LDA gives GaS (R3̄m) (+2.4% strain applied along the [112̄0] axis) an electron band mass of 0.34 m_0.

r2SCAN+D3(BJ) predicts that Rb₂I₃BrF₂ (I4mm) has an electron band mass of 0.40 m_0.

r²SCAN predicts that NiSrCl₆ (R3̄) has an electron band mass of 2.13 m_0.

rVV10 gives C₅H₈F₄N₂O (C2/c) (remark: doubtful) an electron band mass of 3.18 m_0.

HSEsol gives SrCF (C2/m) (-4.5% biaxial strain in the (001) plane, other dimensions held) an electron band mass of 0.76 m_0.

HSE06+D3(BJ) predicts that Sn₂H₇N₃O₂ (P1̄) has an electron band mass of 1.08 m_0.

PBEsol predicts that VNbO₅ (P4/nmm) (uniaxial [001] strain of +2%, laterally clamped) (remark: doubtful) has an electron band mass of 0.92 m_0.

PBEsol predicts that Na2I3Br (C2/m) has an electron band mass of 0.36 m_0.